RuCa2H6(111) surface in Fm-3m, 16.4 Å thick film
functional: HSE06
surface energy: 0.55 J/m²

AlAg8(100) surface in I4/mmm, 12.8 Å thick film
functional: PET-OMAD-S (machine-learned potential)
surface energy: 1.23 J/m²

AcOH(10-10) surface in R-3m, 6.0 Å thick film
functional: HSE06
remark: doubtful: it includes the strain energy of another functional's geometry
surface energy: 1.08 J/m²

La3Pd6Zn2Al in P-3m1, (10-10) surface, 4.9 Å film
functional: HSEsol
remark: doubtful: it includes the strain energy of another functional's geometry
surface energy: 1.15 J/m²

MnCrNb2(110) surface in Fm-3m, 6.5 Å thick film
functional: LDA
remark: doubtful: it includes the strain energy of another functional's geometry
surface energy: 3.20 J/m²

Nb4SiBi2(101) surface in I4/mcm, 11.1 Å thick film
functional: GAM
remark: doubtful: it includes the strain energy of another functional's geometry
surface energy: 1.90 J/m²

Cu3ScY2(101) surface in P4/mmm, 12.7 Å thick film
functional: HSE06
remark: doubtful: it includes the strain energy of another functional's geometry
surface energy: 1.44 J/m²

HfZr2Cu in P4/mmm, (110) surface, 6.7 Å film
functional: optB88-vdW
remark: doubtful: it includes the strain energy of another functional's geometry
surface energy: 1.84 J/m²

Ti6GeSi2(10-10) surface in P-62m, 11.9 Å thick film
functional: PET-OMat-S (machine-learned potential)
surface energy: 2.15 J/m²

RuV11(001) surface in Immm, 18.7 Å thick film
functional: SOGGA
remark: doubtful: it includes the strain energy of another functional's geometry
surface energy: 3.01 J/m²

BaLaNi2As2 in P-3m1, (11-20) surface, 8.2 Å film
functional: r²SCAN
surface energy: 1.08 J/m²

Ga4Ag5(110) surface in I4/mmm, 14.0 Å thick film
functional: HSE06
remark: doubtful: it includes the strain energy of another functional's geometry
surface energy: 0.47 J/m²

Ta2AlC MAX phase in P63/mmc, (10-10) surface, 8.0 Å film
functional: r²SCAN
surface energy: 3.11 J/m²

Ni2CoMo2Si4(10-10) surface in P-3m1, 13.0 Å thick film
functional: SG4
remark: doubtful: it includes the strain energy of another functional's geometry
surface energy: 2.09 J/m²

ZnCoLa(10-10) surface in P-62m, 12.1 Å thick film
functional: optPBE-vdW
remark: doubtful: it includes the strain energy of another functional's geometry
surface energy: 1.28 J/m²

Nb2FeGa3 in P63/mmc, (10-10) surface, 13.1 Å film
functional: HISS
remark: doubtful: it includes the strain energy of another functional's geometry
surface energy: 1.73 J/m²

In3PSb2(11-20) surface in P-3m1, 8.0 Å thick film
functional: r²SCAN
remark: doubtful: it includes the strain energy of another functional's geometry
surface energy: 0.47 J/m²

IrTiSr(100) surface in P4/nmm, 8.6 Å thick film
functional: LDA
remark: doubtful: it includes the strain energy of another functional's geometry
surface energy: 1.48 J/m²

dimagnesium silicide (Mg2Si) in P4/nmm, (100) slab, 4.1 Å thick film
functional: BLYP
remark: doubtful: it includes the strain energy of another functional's geometry
surface energy: 0.48 J/m²

Ta2Ti(110) surface in I4/mmm, 7.0 Å thick film
functional: EAM (force field)
surface energy: 1.79 J/m²

Al2Cu3Co2(11-20) surface in R3m, 6.5 Å thick film
functional: r2SCAN+rVV10
remark: doubtful: it includes the strain energy of another functional's geometry
surface energy: 1.73 J/m²

AgPSe(100) surface in Pnma, 18.4 Å thick film
functional: HSE06
remark: doubtful: it includes the strain energy of another functional's geometry
surface energy: 0.15 J/m²

Cu8Au(100) surface in I4/mmm, 11.6 Å thick film
functional: EAM (force field)
surface energy: 1.55 J/m²

CoVSi(11-20) surface in R-3m, 7.5 Å thick film
functional: r²SCAN
remark: doubtful
surface energy: 1.98 J/m²

Sc4Y(110) surface in I4/mmm, 9.3 Å thick film
functional: HSE06
remark: doubtful: it includes the strain energy of another functional's geometry
surface energy: 1.08 J/m²

Nb3N(100) surface in Pnma, 8.2 Å thick film
functional: HSE06
remark: doubtful: it includes the strain energy of another functional's geometry
surface energy: 2.51 J/m²

Rh2Ni3 in Immm, (001) surface, 12.8 Å film
functional: HSE06
remark: doubtful: it includes the strain energy of another functional's geometry
surface energy: 1.46 J/m²

NaInSi2O6 in C2/c, (001) surface, 7.7 Å film
functional: SevenNet-0+D3(BJ) (machine-learned potential)
surface energy: 1.40 J/m²

trigonal dilithium hexafluorozirconate(11-20) surface, 5.0 Å thick film
functional: vdW-DF2
remark: doubtful: it includes the strain energy of another functional's geometry
surface energy: 0.65 J/m²

Ga4BNP4(010) surface in Cm, 7.2 Å thick film
functional: HSE06
surface energy: 0.66 J/m²

Ru3TiP2(110) surface in Pmc2_1, 9.8 Å thick film
functional: HSE06
remark: doubtful: it includes the strain energy of another functional's geometry
surface energy: 2.47 J/m²

K2PtSb2 in Cmcm, (100) surface, 6.9 Å film
functional: mBEEF
remark: doubtful: it includes the strain energy of another functional's geometry
surface energy: 0.13 J/m²